Q: What does DFT (PBEsol) give for monoclinic Tl2PbSnTe4 (100) (C2/m, #12) (14.8 Å film)?
A: The surface formation energy is 0.3 J/m².

Q: What does MEAM (force field) give for monoclinic Fe2Co4Ni (100) (C2/m, #12) (9.9 Å film)?
A: The surface formation energy is 2.3 J/m².

Task: estimate the SevenNet-l3i5 (machine-learned potential) result for rhombohedral ZrVWC2 (R3m, #160).
Answer: bulk modulus K 220 GPa

Task: estimate the r2SCAN meta-GGA result for rhombohedral WSiC2 (R3m, #160).
Answer: DOS within ~0.2 eV of EF 0.382 states/eV per atom and ⟨vF⟩ 3.485 10⁵ m/s

Task: estimate the DFT (PBEsol) result for hexagonal Sr3AlN3 (P6_3/m, #176).
Answer: calculated band gap 0.5 eV

Task: estimate the r2SCAN meta-GGA result for a neutral Hg vacancy in MgHgSe2 (Cm) (under +2% of biaxial strain in the (10-10) plane ({211} on the underlying cubic axes), 36-atom cell, from the pure elements) (remark: doubtful: it includes the strain energy of another functional's geometry).
Answer: E_f 2.3 eV

Task: estimate the DFT (PBE) result for the (100) surface of PdNiSi2 (Pmn21) (8.5 Å film).
Answer: work function Φ 4.6 eV

Q: What does r2SCAN meta-GGA give for tetragonal SrPd2P2 (100) (I4/mmm, #139) (4.2 Å film)?
A: The work function Φ is 3.5 eV.

Q: What does DFT-LDA give for a neutral missing hafnium atom (site 3 of 3) in monoclinic ordered Hf0.75Zr0.25Se2 (P2/m, #10) (24-atom cell) (remark: doubtful)?
A: The total magnetic moment per cell is 0.001 μB.

In the lab, Ni3Fe (Pm-3m) shows an ordered moment of 2.97 μB (Cu3Au type (L1_2), for Fe, 298 K, neutron diffraction and magnetization).
Task: estimate the DFT-LDA result for L12 Ni3Fe (Pm-3m, #221).
Answer: DOS within ~0.2 eV of EF 0.768 states/eV per atom, spin polarization near EF -58.40 % and max. atomic spin moment ms 2.736 μB

Task: estimate the DFT (PBEsol) result for a neutral missing indium atom (site 2 of 3) in trigonal ordered In0.5Ga0.5N (P3m1, #156) (36-atom cell, from the pure elements) (remark: doubtful: it includes the strain energy of another functional's geometry).
Answer: E_f 6.6 eV

Q: What does optB86b-vdW give for monoclinic ordered NiGe0.5Si0.5 (010) (P2_1/m, #11) (3.4 Å film) (remark: doubtful: it includes the strain energy of another functional's geometry)?
A: The surface formation energy is 1.6 J/m².

Task: estimate the PBEsol+D3 result for a neutral Al vacancy in AlGaO3 (R32) (40-atom cell, from the pure elements) (remark: doubtful: it includes the strain energy of another functional's geometry).
Answer: E_f 12.4 eV

Task: estimate the r2SCAN meta-GGA result for Sn substituting for In (site 1 of 2) in InGa2N3 (P3m1) (1 in 6) (remark: doubtful: it includes the strain energy of another functional's geometry).
Answer: energy of substitution 0.7 eV

Task: estimate the DFT (PBEsol) result for monoclinic ordered In0.4Ga0.4Al0.2As0.4P0.6 (Cm, #8).
Answer: theoretical density 4.589 g/cm^3, average nearest-neighbor distance 2.419 Å, lattice constant a 13.37 Å, b-axis lattice constant 4.025 Å, length of lattice vector c 9.856 Å and angle between the a and c axes of the conventional cell 119.3 °

Task: estimate the LAK result for a two-dimensional crystal of SnPt2S2Se4.
Answer: heat of formation -0.4 eV per atom

Task: estimate the vdW-DF-C09 result for rhombohedral ordered Ga0.4Al0.6P0.8As0.2 (11-20) (R3m, #160) (7.8 Å film).
Answer: calculated band gap 1.2 eV

Q: What does DFT (PBE) give for a neutral Al-on-Nb antisite in Ta2Nb2CuAgAl10 (I4/mmm) (32-atom cell)?
A: The DOS within ~0.4 eV of EF is 0.407 states/eV per atom.

Task: estimate the DFT (PBEsol) result for zinc-blende cuprous chloride (110) (F-43m, #216) (9.4 Å film).
Answer: ionization potential 5.3 eV

Q: What does DFT (PBEsol) give for tetragonal ordered Sc0.8In0.2N (110) (I4/mmm, #139) (4.5 Å film)?
A: The conduction band minimum below the vacuum level is 2.7 eV.

Q: What does DFT (PBEsol) give for alpha-Sr2VO4 (I4/mmm, #139)?
A: The DOS within ~0.2 eV of EF is 0.321 states/eV per atom, the spin polarization near EF is 81.89 % and the max. atomic spin moment ms is 0.740 μB.

Task: estimate the r2SCAN meta-GGA result for orthorhombic TiNbGe4 (010) (Amm2, #38) (5.6 Å film).
Answer: work function Φ 4.6 eV

Q: What does PBE+D3(BJ) give for a two-dimensional crystal of trigonal HfSTe (P3m1, #156) (1 layer)?
A: The work function Φ is 4.6 eV.

Q: What does DFT (PBE) give for a neutral S vacancy (site 4 of 5) in Cd4HgS5 (Cm) (30-atom cell)?
A: The mean outward NN displacement Δr around the defect is -0.065 Å and the greatest distance moved by any host atom is 1.444 Å.